DFT results

Calculations on a neutral lead-on-iodine antisite defect (site 1 of 3) in AsI$_5$Pb$_4$ [P$\bar{1}$] (30 atoms/cell) with DFT (PBEsol) (remark: doubtful: the moment doesn't fit the electron count, so bands are partly filled on this k-mesh) yield a net spin moment of the cell of 0.791 μB and a largest spin moment on one atom of 0.269 μB.
With DFT-LDA, we obtain for MnNi [Pmma] a calculated band gap of 0.00 eV. Measurements on MnNi (L1_0, P4/mmm) find a band gap of 0 eV (a metal, no gap).
Calculations on a neutral Se vacancy (next to 3 Mn) in Mn3GaVSe8 [R3m] (26-atom cell, from the pure elements) with DFT (PBEsol) (remark: doubtful) yield a formation energy of 2.02 eV.
Calculations on AuNiSn$_4$ [P2$_1$/c] with DFT (r2SCAN) yield a shortest distance between two atoms of 2.496 Å.
With HSEsol, we obtain for As$_3$Nb$_5$P$_3$Ta [Imm2] a density of states within about 0.4 eV of the Fermi level of 0.159 states/eV per atom.
With r²SCAN+D3(BJ), we obtain for CdNa$_2$SSe$_3$Si [Cm] (remark: doubtful: it includes the strain energy of another functional's geometry) a formation energy of -0.98 eV per atom.
With hybrid DFT (HSE06), we obtain for As substituting for Mn in Heusler Co2MnGa [Fm-3m] (25% As) a density of states within about 0.4 eV of the Fermi level of 0.461 states/eV per atom, a spin polarisation near the Fermi level of -51.63 %, a net spin moment of the cell of 24.31 μB and a largest spin moment on one atom of 3.944 μB.
With DFT (r2SCAN), we obtain for a hafnium-for-copper substitution in chalcopyrite-type CuN$_2$P (site fraction 1/10) a substitution energy of 3.05 eV.
Calculations on a (110) film of Fr2Se (about 15 Å thick, with Cs for the outermost Fr) with DFT (PBEsol) yield an ionization potential of 3.16 eV.
Calculations on a neutral platinum vacancy defect in Cu$_2$NiPt [I$\bar{4}$m2] (32 atoms/cell) with DFT (PBEsol) yield a density of states within about 0.4 eV of the Fermi level of 1.179 states/eV per atom, a spin polarisation near the Fermi level of -10.09 %, a net spin moment of the cell of 1.575 μB and a largest spin moment on one atom of 0.158 μB.
Calculations on the (10$\bar{1}$0) AlMgZr surface [P$\bar{6}$2m] (t$_{film}$ = 20.4 Å) with DFT-LDA yield a work function of 4.00 eV.
Calculations on FeNi7 [P4/mmm] with r²SCAN+rVV10 yield a density of states within about 0.4 eV of the Fermi level of 0.943 states/eV per atom, a spin polarisation near the Fermi level of -69.84 % and a largest spin moment on one atom of 3.158 μB.